Simulation summary

Q: What does r²SCAN+D3(BJ) give for NbSe2 (space group P63mc)?
A: The unit-cell edge length a is 3.461 Å, the unit cell dimension c is 25.21 Å, the ρ is 6.372 g cm⁻³, the mean nearest-neighbour (NN) spacing is 2.595 Å, the shortest Nb nearest-neighbour distance is 2.591 Å and the longest Nb bond length in the first coordination shell is 2.601 Å.
In the lab, NbSe2 (hexagonal, P63/mmc) shows a density of 6.3 g/cm³ (298 K).

Task: estimate the SCAN+rVV10 result for La2TiN2Se2 (space group I4/mmm, no. 139).
Answer: theoretical smallest valence-to-conduction band gap at the same k-point 0.553 eV

Q: What does LDA give for NpPd2Si2 (space group I4/mmm, no. 139) (biaxially strained by +3.6% in the (110) plane) (remark: not the ground state)?
A: The density of electronic states g(E) within roughly 0.2 eV on either side of the Fermi level is 2.029 states/eV per atom, the spin polarization near the Fermi level is 73.67 % and the maximum spin magnetic moment on a single atom is 3.404 μ_B.

Q: What does r2SCAN give for AgZnTe2 (space group Cm, no. 8)?
A: The density of electronic states g(E) within roughly 0.4 eV on either side of the Fermi level is 0.470 states/eV per atom.

Task: estimate the r2SCAN result for In3Al2N2As3 (space group R3m, no. 160) (biaxially strained by +2.4% in the (0001) plane).
Answer: unit-cell edge length a 3.965 Å, unit cell dimension c 47.04 Å, ρ 5.065 g cm⁻³, mean nearest-neighbour (NN) spacing 2.270 Å, shortest In nearest-neighbour distance 2.153 Å and longest In bond length in the first coordination shell 2.603 Å

Task: estimate the r2SCAN result for InSc3N4 (space group Imm2).
Answer: volume 13.8 Å^3/atom

Task: estimate the HSE06 result for CaLiP (space group P63/mmc) (on the lattice of SrLiP).
Answer: theoretical band gap 2.24 eV

Q: What does MACE-MPA-0 (machine-learned potential) give for NbW2CN2 (space group Amm2, no. 38)?
A: The volume is 10.3 Å^3/atom.

Task: estimate the rSCAN result for TlVF8 (space group Amm2, no. 38) (under uniaxial strain of +2% in the [001] direction, other dimensions fixed).
Answer: electron effective mass 0.59 mₑ

Q: What does LDA give for Fe3N2 (space group R-3c, no. 167) (ferromagnetic alignment) (remark: doubtful)?
A: The volume is 8.2 Å^3/atom.

Q: What does r²SCAN+rVV10 give for SnPSe (space group Pnna, no. 52)?
A: The harmonic average of the effective mass of holes over crystal directions is 0.516 mₑ.

Q: What does MACE-MPA-0 (machine-learned potential) give for YMn2Ga2 (space group I4/mmm) (remark: not the ground state)?
A: The K0 is 81 GPa.

Task: estimate the PBEsol result for Ta3W2Mo (space group Cmmm, no. 65) (biaxially strained by -1% in the (100) plane) (remark: doubtful).
Answer: strain-induced change in total energy 3.345 meV/atom

Task: estimate the PBEsol result for RbAg3I6 (space group Cmmm) (at 1.5 GPa).
Answer: theoretical band gap 0.00 eV

Task: estimate the HSE06 result for Na2IrF6 (space group P-31m, no. 162) (at 10 gigapascals).
Answer: net magnetization 0.11 Bohr magnetons per atom

Q: What does PBEsol give for tetragonal InTe (ε_[001] = +1.6%, uniaxial)?
A: The reflectivity at 589 nm is 53.44 %, the refractive index at a wavelength of 589 nm is 5.298, the k (589 nm) is 2.419, the refractive index at a wavelength of 193 nm is 0.897 and the k (193 nm) is 2.095.